Computed values

With r2SCAN+rVV10//rev-vdW-DF2, we obtain for Al(CH3)F* dissociation to Al(CH3)* + F* on the (110) face of the γ phase of TiAl, Al-terminated (remark: the same calculation in rev-vdW-DF2 missed its lab check; the slab's lower magnetic state isn't used) an activation barrier relative to the adsorbed reactant of 0.52 eV.
With optB88-vdW//rev-vdW-DF2, we obtain for MoOBr2(a) → MoBr2(a) + O(a) on the Si-terminated (110) face of Mo5Si3 (remark: the same calculation in rev-vdW-DF2 missed its lab check; the saddle has no imaginary mode on a rigid slab; the barrier may be too low, as DFT didn't follow the whole path) an activation barrier relative to the adsorbed reactant of 0.13 eV.
With r2SCAN+rVV10//rev-vdW-DF2, we obtain for the reaction Cu(dmap)2* → Cu(CH3N(CH3)CH2C(CH3)O)(dmap)* + H* on Al-terminated θ-CuAl2(001) precovered with 1.6 dmap per nm² (1.83 nm² cell, dmap: 1-dimethylamino-2-propoxide) (remark: the same calculation in rev-vdW-DF2 missed its lab check on clean surfaces' barriers; the layer rearranges into a higher form than its reference, and a lower one may exist) an activation barrier relative to the adsorbed reactant of 1.21 eV and a transition-state level on the energy profile, with the gas-phase reactant as zero of -1.96 eV.
Calculations on the reaction Ir(acac)2* → Ir(acac)* + acac* on Al/Ir-terminated IrAl(110) (acac: acetylacetonate) with RPBE//rev-vdW-DF2 (remark: DFT didn't follow the whole path) yield an activation barrier relative to the adsorbed reactant of 1.39 eV.
Calculations on splitting of Co(CO)2(NO)* into co-products Co(CO)(NO)* and CO* on the (0001) face of cobalt with RPBE//rev-vdW-DF2 yield an activation barrier relative to the adsorbed reactant of 1.03 eV.
Calculations on MoOI2* dissociation to MoOI* + I* at the (110) surface of molybdenum with rev-vdW-DF2 (remark: this method missed its lab check) yield an activation barrier relative to the adsorbed reactant of 0.02 eV.
With r2SCAN+rVV10//rev-vdW-DF2, we obtain for splitting of CHCHCCO* into co-products C2H2* and CCO* on the (111) face of copper (remark: the same calculation in rev-vdW-DF2 missed its lab check) an activation barrier relative to the adsorbed reactant of 1.23 eV.
With optB88-vdW//rev-vdW-DF2, we obtain for SiH2CH3(ads) → CH3(ads) + SiH2(ads) on TaSi2(10-12) with Si termination (remark: the same calculation in rev-vdW-DF2 missed its lab check) an activation barrier relative to the adsorbed reactant of 0.94 eV.
With optB88-vdW//rev-vdW-DF2, we obtain for the dissociation of adsorbed EtCpH into adsorbed EtCp and H on Ru(10-15) (EtCpH: 1-ethylcyclopentadiene) (remark: the same calculation in rev-vdW-DF2 missed its lab check) an activation barrier relative to the adsorbed reactant of 0.60 eV and a transition-state level on the energy profile, with the gas-phase reactant as zero of -2.36 eV.
Calculations on Mo(NH2)(OH)(ad) → Mo(NH)(OH)(ad) + H(ad) on β-Mo2N(001) (Mo/N-terminated) with r2SCAN+rVV10//rev-vdW-DF2 (remark: the same calculation in rev-vdW-DF2 missed its lab check; the program warned about an electronic state) yield an activation barrier relative to the adsorbed reactant of 1.17 eV.
Calculations on the reaction AlH(N(CH3)3)* → Al(N(CH3)3)* + H* on Al-terminated RuAl(100) with optB88-vdW//rev-vdW-DF2 (remark: the same calculation in rev-vdW-DF2 missed its lab check) yield an activation barrier relative to the adsorbed reactant of 0.90 eV.
Calculations on CH3CH(CH3)NCHCNC(CH2)CH3(ads) → CH3CH(CH3)NCHC(ads) + CH3C(CH2)N(ads) on NiSi2(111) with Si termination with rev-vdW-DF2 (remark: this method missed its lab check) yield an activation barrier relative to the adsorbed reactant of 1.01 eV.
Calculations on the reaction Ta(NH)Br5* → Ta(NH)Br4* + Br* on N-terminated ε-TaN(10-11) with optB88-vdW//rev-vdW-DF2 (remark: the same calculation in rev-vdW-DF2 missed its lab check) yield an activation barrier relative to the adsorbed reactant of 0.02 eV.
Calculations on the splitting of surface-bound BN into adsorbed boron and nitrogen atoms on Rh(111) with rev-vdW-DF2 (remark: this method missed its lab check) yield an activation barrier relative to the adsorbed reactant of 1.15 eV.
With r2SCAN+rVV10//rev-vdW-DF2, we obtain for SiClN(CH3)2(ads) → N(CH3)2(ads) + SiCl(ads) on C54-phase TiSi2(111) with Si termination (remark: the same calculation in rev-vdW-DF2 missed its lab check) an activation barrier relative to the adsorbed reactant of 0.61 eV.
With RPBE//rev-vdW-DF2, we obtain for AlH3I(a) → AlH3(a) + I(a) on the Al-terminated (110) face of Al3Ta an activation barrier relative to the adsorbed reactant of 0.14 eV.
Calculations on splitting of CCHNC* into co-products CHC* and CN* on the (111) face of nickel with rev-vdW-DF2 (remark: this method missed its lab check) yield an activation barrier relative to the adsorbed reactant of 1.13 eV.
Calculations on the reaction Mo(CH3NCH2)(N(CH3)2)* → Mo(N(CH3)2)* + CH3NCH2* on Si-terminated hexagonal MoSi2(10-11) with RPBE//rev-vdW-DF2 (remark: only an estimate, as no saddle converged) yield an activation barrier relative to the adsorbed reactant of 0.08 eV.
With r2SCAN+rVV10//rev-vdW-DF2, we obtain for CH3* ⟶ CH2* + H* at the Ni-terminated (100) facet of δ-phase Ni2Si (lattice constants b < a < c) (remark: the same calculation in rev-vdW-DF2 missed its lab check; the saddle has no imaginary mode on a rigid slab) an activation barrier relative to the adsorbed reactant of 0.77 eV.
With RPBE//rev-vdW-DF2, we obtain for the reaction NH* → H* + N* on Si-terminated Mo3Si(110) an activation barrier relative to the adsorbed reactant of 1.43 eV.
With r2SCAN+rVV10//rev-vdW-DF2, we obtain for the reaction CCCCC* → CCC* + C2* on Al/Sc-terminated Al3Sc(111) (remark: the same calculation in rev-vdW-DF2 missed its lab check; the surface itself rearranges) an activation barrier relative to the adsorbed reactant of 1.32 eV.
Calculations on the surface reaction CH3CH(CH3)NCH2_ads → CH3CH(CH3)NCH_ads + H_ads on NiAl(110), Al/Ni termination with optB88-vdW//rev-vdW-DF2 (remark: the same calculation in rev-vdW-DF2 missed its lab check) yield an activation barrier relative to the adsorbed reactant of 0.52 eV and a transition-state level on the energy profile, with the gas-phase reactant as zero of -0.77 eV.
Calculations on bond cleavage in adsorbed SiClOC(CH3)(CHC(CH3)(O)) yielding the adsorbates SiOC(CH3)(CHC(CH3)(O)) and Cl on the Si-terminated (011) facet of the MnP-type phase of RhSi (cell edges b < a < c) with optB88-vdW//rev-vdW-DF2 (remark: the same calculation in rev-vdW-DF2 missed its lab check) yield an activation barrier relative to the adsorbed reactant of 0.46 eV.
Calculations on Ti(HCl)(NH2)(a) → Ti(NH2)(a) + HCl(a), TiN(100), N/Ti termination with r2SCAN+rVV10//rev-vdW-DF2 (remark: the same calculation in rev-vdW-DF2 missed its lab check; freeing the products takes more than this barrier; a reactant or product has no intact minimum) yield an activation barrier relative to the adsorbed reactant of 0.43 eV.
With r2SCAN+rVV10//rev-vdW-DF2, we obtain for chlorine abstraction from adsorbed Al(N(CH3)2)3Cl by the aluminum/rhodium-terminated (110) face of RhAl to leave Al(N(CH3)2)3 and Cl on the surface (remark: the same calculation in rev-vdW-DF2 missed its lab check) an activation barrier relative to the adsorbed reactant of 1.02 eV.
Calculations on the reaction Si2* → 2 Si* on Si-terminated NbSi2(10-12) with RPBE//rev-vdW-DF2 (remark: the saddle has no imaginary mode on a rigid slab) yield an activation barrier relative to the adsorbed reactant of 0.52 eV.
With RPBE//rev-vdW-DF2, we obtain for the NiSi(010) surface step PF2(ad) → PF(ad) + F(ad) (Ni/Si-terminated, cell edges b < a < c) an activation barrier relative to the adsorbed reactant of 0.23 eV.
Calculations on the reaction cyclo[CH2CH2CH2CHCHCH]* → chd* + H* on W(110) (chd: 1,3-cyclohexadiene) with RPBE//rev-vdW-DF2 yield an activation barrier relative to the adsorbed reactant of 0.40 eV.
With RPBE//rev-vdW-DF2, we obtain for the surface reaction Hf(NH3)_ads → Hf(NH2)_ads + H_ads on HfN(100), Hf/N termination (remark: the program warned about an electronic state; the barrier may be too low, as DFT didn't follow the whole path) an activation barrier relative to the adsorbed reactant of 0.36 eV.
With RPBE//rev-vdW-DF2, we obtain for the reaction Co(CH2CHCH2)(CO)3* → Co(CH2CHCH)(CO)3* + H* on Co/Si-terminated CoSi(100) an activation barrier relative to the adsorbed reactant of 0.28 eV and a transition-state level on the energy profile, with the gas-phase reactant as zero of 0.11 eV.
Calculations on the reaction SiHCH3* → SiCH3* + H* on Si-terminated ZrSi2(021) (axes c < a < b) with RPBE//rev-vdW-DF2 yield an activation barrier relative to the adsorbed reactant of 0.27 eV.
With RPBE//rev-vdW-DF2, we obtain for the decomposition of adsorbed Al(N(CH3)2)(CH3)2 to adsorbed Al(CH3)2 and N(CH3)2 on aluminum-terminated Al3Ti(110) (remark: only an estimate, as no saddle converged; further bonds break past the saddle) an activation barrier relative to the adsorbed reactant of 0.62 eV and a transition-state level on the energy profile, with the gas-phase reactant as zero of 0.16 eV.